Computed values

r2SCAN+rVV10 run on (10-14) surface of NiCl2, top Ni atom (originally bonded to 5 Cl) carrying 1 PF3, 1.44 nm² cell finished: Bader charge of the Ni atom = 1.03 e, total Bader charge of the ligands = 0.12 e, outward displacement of the Ni atom = 0.20 Å, length of the Ni atom's shortest bond to the surface = 2.37 Å, number of the Ni atom's remaining bonds to the surface = 5
r2SCAN run on gallium mononitride (GaN), Ni_Ga center finished: Bader charge of the Ni atom (defect charge 0) = 1.20 e, Bader charge of the Ni atom (defect charge -1) = 1.05 e
r2SCAN run on gallium aluminum nitride GaAl7N8 (space group Cm), Ni_Al center, an ordered alloy, on the 2a site with 4 N neighbours at a mean 1.90 Å finished: Bader charge of the Ni atom (defect charge +2) = 1.21 e, Bader charge of the Ni atom (defect charge +1) = 1.20 e, Bader charge of the Ni atom (defect charge 0) = 1.19 e, Bader charge of the Ni atom (defect charge -1) = 1.02 e, Bader charge of the Ni atom (defect charge -2) = 0.54 e
r2SCAN run on anatase titanium(IV) oxide, Ni_i center (remark: this charge state isn't settled) finished: Bader charge of the Ni atom (defect charge +2) = 1.06 e
r2SCAN run on ScAl7N8 (space group Cm), Ni on Al's site, an ordered alloy, on the 2a site with 4 N neighbours at a mean 1.91 Å finished: Bader charge of the Ni atom (defect charge 0) = 1.18 e, Bader charge of the Ni atom (defect charge -1) = 1.01 e, Bader charge of the Ni atom (defect charge -2) = 0.57 e, Bader charge of the Ni atom (defect charge -3) = -0.01 e
r2SCAN run on zinc-blende GeSi (space group F-43m), Ni_Ge center finished: Bader charge of the Ni atom (defect charge 0) = -0.66 e, Bader charge of the Ni atom (defect charge -1) = -0.71 e, Bader charge of the Ni atom (defect charge -2) = -0.87 e
r2SCAN run on ferroelectric lithium metaniobate, Ni_Li center finished: Bader charge of the Ni atom (defect charge +3) = 1.59 e, Bader charge of the Ni atom (defect charge +1) = 1.33 e, Bader charge of the Ni atom (defect charge -1) = 0.59 e
r2SCAN run on cubic boron monoarsenide, Ni_B center (remark: this charge state isn't settled) finished: Bader charge of the Ni atom (defect charge -1) = 0.05 e
r2SCAN run on tetragonal perovskite barium metatitanate, Ni_i center (remark: the perfect host is probably unstable at 0 K) finished: Bader charge of the Ni atom (defect charge +4) = 1.26 e, Bader charge of the Ni atom (defect charge +3) = 1.20 e, Bader charge of the Ni atom (defect charge +2) = 0.96 e
r2SCAN+rVV10 run on clean NiO(100) surface, top Ni atom (originally bonded to 5 O) carrying 2 Cl and 2 NMe3 (the surface has 2 H on its O atoms), 1.38 nm² cell finished: Bader charge of the Ni atom = 1.12 e, total Bader charge of the ligands = -1.11 e, outward displacement of the Ni atom = 2.43 Å, length of the Ni atom's shortest bond to the surface = 2.05 Å, number of the Ni atom's remaining bonds to the surface = 1
r2SCAN run on InAl7N8 (space group Cm), Ni on Al's site, an ordered alloy, on the 2a site with 4 N neighbours at a mean 1.91 Å finished: Bader charge of the Ni atom (defect charge +2) = 1.20 e, Bader charge of the Ni atom (defect charge +1) = 1.19 e, Bader charge of the Ni atom (defect charge 0) = 1.18 e, Bader charge of the Ni atom (defect charge -1) = 1.01 e, Bader charge of the Ni atom (defect charge -2) = 0.52 e
r2SCAN run on C (space group Fd-3m), Ni on C's site finished: Bader charge of the Ni atom (defect charge +2) = 0.66 e, Bader charge of the Ni atom (defect charge +1) = 0.66 e, Bader charge of the Ni atom (defect charge -1) = 0.65 e, Bader charge of the Ni atom (defect charge -2) = 0.55 e
HSE06 run on Ni adatom on free-standing monolayer InSe (remark: the same atoms are lower as another defect; such sites, shapes and spins missed their lab check) finished: Bader charge of the Ni atom (charge -1) = 0.38 e
r2SCAN run on indium mononitride (InN), Ni_In center finished: Bader charge of the Ni atom (defect charge +3) = 0.82 e, Bader charge of the Ni atom (defect charge 0) = 1.21 e
r2SCAN+rVV10 run on gallium(III) antimonide (GaSb), Ni_i center finished: Bader charge of the Ni atom (defect charge 0) = -0.13 e
r2SCAN+rVV10 run on wurtzite CdS (space group P63mc), Ni on Cd's site finished: Bader charge of the Ni atom (defect charge +1) = 0.91 e, Bader charge of the Ni atom (defect charge 0) = 0.89 e, Bader charge of the Ni atom (defect charge -1) = 0.61 e
r2SCAN run on bixbyite In2O3 (space group Ia-3), Ni on In's site, on the 8a site with 6 O neighbours at a mean 2.18 Å finished: Bader charge of the Ni atom (defect charge +1) = 1.56 e, Bader charge of the Ni atom (defect charge 0) = 1.47 e, Bader charge of the Ni atom (defect charge -1) = 1.31 e
HSE06 run on Ni on W's site in free-standing monolayer 2H-WS2 (remark: such sites, shapes and spins missed their lab check) finished: Bader charge of the Ni atom (charge -1) = 0.79 e, net spin moment (charge -2) = 4 μB, distance from the Ni atom to its nearest neighbour, S (charge -2) = 2.28 Å, Bader charge of the Ni atom (charge -2) = 0.75 e
r2SCAN+rVV10 run on molybdenite (moly disulfide) (space group P6_3/mmc), Ni_Mo center (remark: this charge state isn't settled) finished: Bader charge of the Ni atom (defect charge 0) = 0.58 e, Bader charge of the Ni atom (defect charge -1) = 0.57 e, Bader charge of the Ni atom (defect charge -2) = 0.57 e